DFT results

Within DFT (r2SCAN), a Cl atom occupying a Te lattice site (ClTe) in ScPd5Te [No. 123] (substituted fraction x = 1/4) is found to have a unit-cell edge length a of 4.038 Å, a unit cell dimension c of 7.438 Å, a doped-site bond distance d_avg, averaged over the 8 nearest neighbours of 2.716 Å and a change in cell volume per atom of -0.629 %.
Within SevenNet-0 (machine-learned potential), a Mo atom occupying a Ti lattice site (MoTi) (site 2 of 2) in D024 TiPd3 (substituted fraction x = 1/12) is found to have a ΔE_sub of 2.00 eV.
TiMnGaC [No. 187] was studied in PBEsol+DMFT, where its largest screened d-shell local moment in the paramagnetic phase equals 1.051 Bohr magnetons and its max. d-shell μ_inst equals 2.195 Bohr magnetons.
Within DFT-PBEsol, an I atom occupying a Se lattice site (ISe) in YSeF [No. 194] (substituted fraction x = 1/8) is found to have a computed largest gap near EF of 1.685 eV and a computed ε(lowest unoccupied) − ε(highest occupied) of 0.000 eV.
Within DFT-PBEsol, CaAuBi2 [No. 129] is found to have an average volume per atom of 25.9 A^3/atom.
Within rev-vdW-DF2, a neutral H interstitial in Y2Pt2Pd4B [I4/mmm] (36-atom cell, from the pure elements) (remark: doubtful: it includes the strain energy of another functional's geometry) is found to have a defect formation enthalpy ΔHf of 0.82 eV.
Sc3AlGe2Se2 [No. 139] was studied in DFT (r2SCAN), where its electronic DOS in a window of about ±0.4 eV centered on the Fermi energy equals 0.263 states/eV per atom, its modulus of rigidity (Hill average) equals 49.11 GPa, its Hill Young's modulus EH equals 122.5 GPa, its mixing enthalpy with respect to P4/mmm Sc2GeSe and P4/mmm Al2GeSe equals 47.69 meV per atom, its VRH Poisson's ratio equals 0.247 and its longitudinal sound speed in the polycrystalline material equals 5.576 km s⁻¹.
Within DFT (r2SCAN), the (0001) surface of Pt4B [No. 166] (5.3 Å thick) (remark: doubtful) is found to have an electronic DOS in a window of about ±0.2 eV centered on the Fermi energy of 0.818 states/eV per atom.
A Ba atom occupying a Cs lattice site (BaCs) in Cs2AgCuBr6 [No. 139] (doped with 12.5% barium) was studied in DFT-PBEsol (remark: doubtful: the moment doesn't fit the electron count, so bands are partly filled on this k-mesh), where its net spin magnetic moment per cell equals 0.726 Bohr magnetons and its maximum local spin moment equals 0.072 Bohr magnetons.
A (110) thin film of Co3Pt2Al (~8 Å slab cut parallel to the {110} planes of the tetragonal parent structure) was studied in SOGGA, where its net magnetization equals 0.83 μ_B/atom.
Within DFT (r2SCAN), the (100) surface of Pd7Ni5 [No. 12] (10.9 Å thick) is found to have a net magnetization of 0.57 μ_B/atom.
Within DFT-PBEsol, Ca4MnCoTa2O12 [No. 2] is found to have a net magnetization of 0.20 μ_B/atom.
Within hybrid DFT (HSE06), a neutral S vacancy in Ag2TeS [Pc] (32-atom cell) is found to have a computed largest gap near EF of 1.122 eV and a computed ε(lowest unoccupied) − ε(highest occupied) of 1.122 eV.
Y8IrZn2 [No. 12] was studied in DFT-PBEsol, where its enthalpy of formation equals -0.29 eV per atom.
A Be atom occupying a Mg lattice site (BeMg) in MgCd2HgS4 [No. 121] (substituted fraction x = 1/4) was studied in DFT (r2SCAN), where its unit-cell edge length a equals 5.778 Å, its unit cell dimension c equals 11.55 Å, its doped-site bond distance d_avg, averaged over the 4 nearest neighbours equals 2.164 Å and its change in cell volume per atom equals -2.818 %.
Within DFT-PBEsol, MnFeB2 [Amm2] is found to have a lowest zone-centre optic mode frequency (negative when imaginary) of 253.7 cm^-1.
A neutral Mo vacancy (VMo) (next to 2 Mo and 6 Nb) in Nb5W2Mo5 [No. 12] (supercell of 36 atoms) was studied in DFT (r2SCAN), where its mean radial shift ⟨Δr⟩ of the defect's first neighbours (negative if inward) equals -0.055 Å and its maximum host-atom displacement equals 0.075 Å.
Within hybrid DFT (HSE06), a sheet of ZrTiSe2Te2 is found to have a VBM depth below vacuum of 5.04 eV.
Within HSEsol, the (001) surface of KHSe3 [No. 2] (12.6 Å thick) is found to have a computed energy gap of 1.78 eV.
The (110) surface of BaIr8P4 [No. 87] (22.0 Å thick) was studied in DFT (r2SCAN), where its surface formation energy equals 1.85 J/m^2.
LaPtGeSi [No. 11] was studied in DFT (r2SCAN), where its enthalpy of formation equals -1.11 eV per atom.
Within PET-OMat-S (machine-learned potential), Pd2Cd3In3 [No. 38] is found to have a compression modulus of 61 GPa.
Within WC, Y2AlIr3 [R-3m] is found to have an electronic DOS in a window of about ±0.4 eV centered on the Fermi energy of 0.590 states/eV per atom.
The (100) surface of Ag7Cu2 [No. 2] (19.2 Å thick) was studied in HISS (remark: doubtful: it includes the strain energy of another functional's geometry), where its surface formation energy equals 1.03 J/m^2.
Within DFT-PBEsol, GaAlNP [No. 156] is found to have an enthalpy of formation of -0.41 eV per atom.
Within hybrid DFT (HSE06), a neutral La self-interstitial (La_i) in LaSc3Zn4 [No. 123] (supercell of 32 atoms) is found to have an electronic DOS in a window of about ±0.4 eV centered on the Fermi energy of 0.601 states/eV per atom.
Within hybrid DFT (HSE06), the (010) surface of PdAu4Al [No. 38] (4.0 Å thick) is found to have a computed energy gap of 0.00 eV.
KHgS [No. 12] was studied in DFT (r2SCAN), where its average volume per atom equals 28.3 A^3/atom.
Within DFT-PBEsol, Zr4Cu3AuAlGa3 [No. 160] is found to have a longitudinal sound speed in the polycrystalline material of 5.194 km s⁻¹, a transverse wave speed cT in a polycrystalline solid of 2.811 km s⁻¹ and a θD from the mean sound velocity of 355.7 K.
The (010) surface of TiCoSn [No. 62] (8.1 Å thick) was studied in DFT-PBEsol, where its surface formation energy equals 1.87 J/m^2.
Within optB88-vdW, La3Pd3Ag3Al5Ga [No. 3] (dopants far apart) is found to have an electronic DOS in a window of about ±0.4 eV centered on the Fermi energy of 0.657 states/eV per atom.
Within hybrid DFT (HSE06), In3Sn5 [No. 47] is found to have an electronic DOS in a window of about ±0.4 eV centered on the Fermi energy of 0.453 states/eV per atom.